Calculated properties

Within G0W0@ωB97X-D3(BJ)//ωB97X-D3(BJ), gaseous AsCl2(SMe) (name: dichloro(methanethiolato)arsine) (remark: not checked against measurements) is found to have a binding energy of the occupied level numbered 9 from the HOMO, degenerate sets counted once of 21.5 eV, a binding energy of the occupied level numbered 10 from the HOMO, degenerate sets counted once of 24.7 eV, a binding energy of the occupied level numbered 11 from the HOMO, degenerate sets counted once of 25.0 eV and a binding energy of the occupied level numbered 12 from the HOMO, degenerate sets counted once of 26.2 eV.